Task: estimate the r2SCAN+rVV10 with HSE06 band edges result for a cubic GaN (110)/orthorhombic As2O5 (110) heterostructure.
Answer: valence offset (film less substrate) 1.61 eV and conduction offset (film less substrate) 0.826 eV

Task: estimate the r2SCAN+rVV10 with HSE06 band edges result for a tetragonal ZnSnAs2 (110)/cubic GaAs (110) heterostructure.
Answer: valence offset (film less substrate) 0.0940 eV and conduction offset (film less substrate) -0.568 eV

Task: estimate the r2SCAN+rVV10 with HSE06 band edges result for a β-Mg2Si (111)/cubic Si (110) heterostructure, fit 2.
Answer: valence offset (film less substrate) 0.187 eV and conduction offset (film less substrate) -0.391 eV
In experiments on Mg2Si on Si, the Schottky barrier for electrons is 0.52 eV (heavily doped n-type, annealed 300 C, contact resistivity versus doping).

Task: estimate the r2SCAN+rVV10 with HSE06 band edges result for Fm-3m CaF2(111) on F-43m BAs(110).
Answer: valence offset (film less substrate) -5.67 eV and conduction offset (film less substrate) 2.07 eV

Task: estimate the r2SCAN+rVV10 with HSE06 band edges result for a rhombohedral MgCN2 (01-12)/tetragonal GeO2 (101) heterostructure.
Answer: valence offset (film less substrate) 1.27 eV and conduction offset (film less substrate) 2.54 eV

Q: What does r2SCAN+rVV10 with HSE06 band edges give for P42/mnm TiO2(100) on P-4m2 AlGaAs2(001) [zincblende (100)]?
A: The valence offset (film less substrate) is -2.60 eV and the conduction offset (film less substrate) is -0.980 eV.

Q: What does r2SCAN+rVV10 with HSE06 band edges give for an orthorhombic Ca3GeO (100)/chalcopyrite AgAlTe2 (101) heterostructure?
A: The valence offset (film less substrate) is 1.47 eV and the conduction offset (film less substrate) is 0.115 eV.

Task: estimate the r2SCAN+rVV10 with HSE06 band edges result for R-3m Bi2Te3(0001) on Fm-3m CeO2(111).
Answer: valence offset (film less substrate) 1.71 eV and conduction offset (film less substrate) -1.51 eV

Task: estimate the r2SCAN+rVV10 with HSE06 band edges result for an orthorhombic LaGaO3 (100)/cubic Ge (110) heterostructure.
Answer: valence offset (film less substrate) -4.72 eV and conduction offset (film less substrate) 0.117 eV

Task: estimate the r2SCAN+rVV10 with HSE06 band edges result for a t-ZrO2 (100)/t-HfO2 (100) heterostructure, fit 3.
Answer: valence offset (film less substrate) -0.132 eV and conduction offset (film less substrate) -0.745 eV

Q: What does r2SCAN+rVV10 with HSE06 band edges give for a cubic antiperovskite K3OI (110)/tetragonal CuAlS2 (110) heterostructure?
A: The valence offset (film less substrate) is 2.03 eV and the conduction offset (film less substrate) is 1.25 eV.

Task: estimate the r2SCAN+rVV10 with HSE06 band edges result for a cubic InSb (110)/orthorhombic AlTaO4 (010) heterostructure.
Answer: valence offset (film less substrate) 2.96 eV and conduction offset (film less substrate) -1.94 eV